DFT results

Compound  Symmetry  Case  Functional  Remark  Result
tetragonal Co₂Pd intermetallic  I4/mmm  -  PBE  -  unscreened plasma frequency along c 5.333 eV; product of resistivity and electron mean free path, averaged over directions 7.311 10⁻¹⁶ Ω m²; in-plane ρλ product 6.053 10⁻¹⁶ Ω m²; bulk resistivity × MFP, c direction 12.51 10⁻¹⁶ Ω m²
tetragonal Fe₂PtNi intermetallic  I4/mmm  -  PBEsol  -  unscreened plasma frequency along c 5.859 eV; product of resistivity and electron mean free path, averaged over directions 8.113 10⁻¹⁶ Ω m²; in-plane ρλ product 7.839 10⁻¹⁶ Ω m²; bulk resistivity × MFP, c direction 8.723 10⁻¹⁶ Ω m²
CoNi2Fe  I-4m2  -  PBEsol  -  unscreened plasma frequency along c 5.847 eV; product of resistivity and electron mean free path, averaged over directions 7.049 10⁻¹⁶ Ω m²; in-plane ρλ product 7.369 10⁻¹⁶ Ω m²; bulk resistivity × MFP, c direction 6.486 10⁻¹⁶ Ω m²
rhombohedral CoPtNi₂ intermetallic  R-3m  -  PBE  -  unscreened plasma frequency along c 5.153 eV; product of resistivity and electron mean free path, averaged over directions 5.914 10⁻¹⁶ Ω m²; in-plane ρλ product 4.915 10⁻¹⁶ Ω m²; bulk resistivity × MFP, c direction 9.960 10⁻¹⁶ Ω m²
hexagonal Ta₂MoCN₂  P-6m2  -  PBEsol  doubtful  unscreened plasma frequency along c 0.943 eV; bulk resistivity × MFP, c direction 159.7 10⁻¹⁶ Ω m²
PdNi3  P4/mmm  -  PBEsol  -  unscreened plasma frequency along c 5.869 eV; product of resistivity and electron mean free path, averaged over directions 5.297 10⁻¹⁶ Ω m²; in-plane ρλ product 4.841 10⁻¹⁶ Ω m²; bulk resistivity × MFP, c direction 6.525 10⁻¹⁶ Ω m²
trigonal CoPdPt intermetallic  P3m1  at the lattice parameters of CoPdNi  PBE  -  unscreened plasma frequency along c 6.032 eV; product of resistivity and electron mean free path, averaged over directions 5.816 10⁻¹⁶ Ω m²; in-plane ρλ product 4.966 10⁻¹⁶ Ω m²; bulk resistivity × MFP, c direction 8.848 10⁻¹⁶ Ω m²
hexagonal MnFe₂Pd intermetallic  P-6m2  -  PBE  doubtful  unscreened plasma frequency along c 3.829 eV; product of resistivity and electron mean free path, averaged over directions 6.871 10⁻¹⁶ Ω m²; in-plane ρλ product 6.213 10⁻¹⁶ Ω m²; bulk resistivity × MFP, c direction 8.717 10⁻¹⁶ Ω m²
tetragonal TiAgCoAl intermetallic  P4mm  -  PBE  -  unscreened plasma frequency along c 3.326 eV; product of resistivity and electron mean free path, averaged over directions 11.28 10⁻¹⁶ Ω m²; in-plane ρλ product 9.265 10⁻¹⁶ Ω m²; bulk resistivity × MFP, c direction 19.92 10⁻¹⁶ Ω m²
hexagonal Ni₃Fe intermetallic  P-6m2  -  PBE  -  unscreened plasma frequency along c 4.755 eV; product of resistivity and electron mean free path, averaged over directions 6.822 10⁻¹⁶ Ω m²; in-plane ρλ product 5.688 10⁻¹⁶ Ω m²; bulk resistivity × MFP, c direction 11.34 10⁻¹⁶ Ω m²
L10 FePt  -  -  PBE  -  unscreened plasma frequency along c 6.006 eV; product of resistivity and electron mean free path, averaged over directions 7.768 10⁻¹⁶ Ω m²; in-plane ρλ product 6.888 10⁻¹⁶ Ω m²; bulk resistivity × MFP, c direction 10.43 10⁻¹⁶ Ω m²
tetragonal TiNiCoAl intermetallic  P4mm  -  PBE  doubtful  unscreened plasma frequency along c 3.672 eV
CoPt2Fe  I-4m2  -  PBEsol  -  unscreened plasma frequency along c 5.274 eV; product of resistivity and electron mean free path, averaged over directions 9.136 10⁻¹⁶ Ω m²; in-plane ρλ product 9.912 10⁻¹⁶ Ω m²; bulk resistivity × MFP, c direction 7.899 10⁻¹⁶ Ω m²
tetragonal InBi intermetallic  P4/nmm  -  PBE+D3(BJ)  doubtful  unscreened plasma frequency along c 3.303 eV; bulk resistivity × MFP, c direction 39.08 10⁻¹⁶ Ω m²
rhombohedral FePtNi₂ intermetallic  R-3m  -  PBEsol  -  unscreened plasma frequency along c 4.857 eV; product of resistivity and electron mean free path, averaged over directions 6.384 10⁻¹⁶ Ω m²; in-plane ρλ product 5.358 10⁻¹⁶ Ω m²; bulk resistivity × MFP, c direction 10.34 10⁻¹⁶ Ω m²
tetrataenite (NiFe)  -  -  PBE  -  unscreened plasma frequency along c 6.194 eV; product of resistivity and electron mean free path, averaged over directions 7.205 10⁻¹⁶ Ω m²; in-plane ρλ product 6.857 10⁻¹⁶ Ω m²; bulk resistivity × MFP, c direction 8.017 10⁻¹⁶ Ω m²
rhombohedral NiAgCu₂ intermetallic  R-3m  -  PBEsol  -  unscreened plasma frequency along c 6.038 eV; product of resistivity and electron mean free path, averaged over directions 8.084 10⁻¹⁶ Ω m²; in-plane ρλ product 7.313 10⁻¹⁶ Ω m²; bulk resistivity × MFP, c direction 10.24 10⁻¹⁶ Ω m²
Co3Cu  P-6m2  -  PBE  -  unscreened plasma frequency along c 5.211 eV; product of resistivity and electron mean free path, averaged over directions 7.525 10⁻¹⁶ Ω m²; in-plane ρλ product 6.786 10⁻¹⁶ Ω m²; bulk resistivity × MFP, c direction 9.619 10⁻¹⁶ Ω m²
rhombohedral CoCu₂Al intermetallic  R3m  -  PBEsol  -  unscreened plasma frequency along c 5.118 eV; product of resistivity and electron mean free path, averaged over directions 9.544 10⁻¹⁶ Ω m²; in-plane ρλ product 8.612 10⁻¹⁶ Ω m²; bulk resistivity × MFP, c direction 12.18 10⁻¹⁶ Ω m²
L10 AuNi  -  -  PBE  -  unscreened plasma frequency along c 5.772 eV; product of resistivity and electron mean free path, averaged over directions 6.905 10⁻¹⁶ Ω m²; in-plane ρλ product 7.050 10⁻¹⁶ Ω m²; bulk resistivity × MFP, c direction 6.632 10⁻¹⁶ Ω m²; Poisson's ratio (Hill) 0.413
Co3Fe  P-6m2  -  PBE  -  unscreened plasma frequency along c 5.395 eV; product of resistivity and electron mean free path, averaged over directions 7.377 10⁻¹⁶ Ω m²; in-plane ρλ product 7.477 10⁻¹⁶ Ω m²; bulk resistivity × MFP, c direction 7.184 10⁻¹⁶ Ω m²
trigonal tantalum niobium silicide (TaNbSi)  P3m1  -  PBE  doubtful  unscreened plasma frequency along c 4.135 eV; product of resistivity and electron mean free path, averaged over directions 13.44 10⁻¹⁶ Ω m²; bulk resistivity × MFP, c direction 17.58 10⁻¹⁶ Ω m²
tetragonal manganese selenide (MnSe)  P4/nmm  at the lattice parameters of FeSe  rev-vdW-DF2  -  unscreened plasma frequency along c 0.992 eV; product of resistivity and electron mean free path, averaged over directions 23.33 10⁻¹⁶ Ω m²; in-plane ρλ product 16.41 10⁻¹⁶ Ω m²; bulk resistivity × MFP, c direction 147.9 10⁻¹⁶ Ω m²
tetragonal RuIrCo₂ intermetallic  P4/mmm  -  PBEsol  -  unscreened plasma frequency along c 7.506 eV; product of resistivity and electron mean free path, averaged over directions 4.428 10⁻¹⁶ Ω m²; in-plane ρλ product 4.520 10⁻¹⁶ Ω m²; bulk resistivity × MFP, c direction 4.253 10⁻¹⁶ Ω m²